Compound & Case & Theory & Remark & Result \\
\hline
Ca-substituted wurtzite GaN, 12.5% on cation sites, with 4.17% of N sites vacant to compensate & zero stress, one Ga42Ca6N46 SQS supercell, coherent switching path through the planar layered-hexagonal structure & DFT-LDA & not checked against measurements & barrier height for polarization switching 325.5 meV per formula unit; reaction energy of polarization switching, E_final − E_initial, without dopant rearrangement -5.6 meV per formula unit; Ps along c (ΔP/2) 115.6 μC/cm2 \\
amorphous InGaZnO_x (In/Ga/Zn molar ratio 2/1/1) & O atom (bonded to 4 In at 2.11 to 2.28 Å), pristine, quenched model 4 & r2SCAN meta-GGA & such values missed their lab check; a learned potential made the glass; the sign means little, as η is near 1 & ¹⁷O quadrupole coupling C_Q (eQV_zz/h) 2.48 MHz; asymmetry parameter η of the electric field gradient tensor 0.98 \\
amorphous Ta2O5 with 4.7 OH per nm² & reaction Ru(tmm)(CO)3 → Ru(tmm)(CO)2* + CO (Ru(tmm)(CO)3 = tricarbonyl(trimethylenemethane)ruthenium), 1.27 nm² cell, gas at 10 Pa & transition-state theory on ωB97M-V//r2SCAN+rVV10 & r2SCAN+rVV10 missed its lab check on sticking probabilities; one patch of a glass that a learned potential made; the slab has a lower form & activation energy of the reaction from the adsorbed state, from the local Arrhenius slope at 250 °C 1.65 eV; log10 of the surface reaction rate constant relative to the adsorbed state, k in s⁻¹, T = 250 °C -3.2; log10 of the backward rate constant (s⁻¹) at 250 °C 6.7; base-10 logarithm of the reactive sticking coefficient, 250 °C -11.7 \\
gas-phase dissociative ionization e⁻ + TaCl4(NMe2) → TaCl4⁺ + NMe2 + 2 e⁻ & - & ωB97M-V//ωB97X-D3(BJ) & not checked against measurements & 0 K thermochemical threshold energy 10.40 eV \\